| Crystal | Case | Method | Remark | Result |
|---|---|---|---|---|
| Pca2_1 HfO₂:(La,Ge) with 12.5% La and 6.25% Ge on the cation sublattice and 3.12% charge-compensating V_O on the O sublattice | relaxed lattice parameters and positions (zero stress), one Hf₂₆La₄Ge₂O₆₂ SQS, no configurational averaging | DFT-HSE06 | not checked against measurements; the polar phase is strongly distorted | cell parameter a 5.349 angstrom; unit-cell parameter b 5.119 angstrom; c lattice parameter 5.120 angstrom |
| gas-phase dissociative ionization e⁻ + Ru(NMe2) → Ru + NMe2⁺ + 2 e⁻ | - | CCSD(T)//ωB97X-D3(BJ) | not checked against measurements; an atom's spin-orbit lowering may be too small; a ground state's spin is unsure; the ion is taken intact, though it has a lower isomer | E_th (thermochemical, 0 K) 11.24 eV |